Computed values

Within DFT (r2SCAN), KCu2Ni2S3 (P4mm) is found to have a shear modulus of 22 GPa and an elastic modulus of 58 GPa.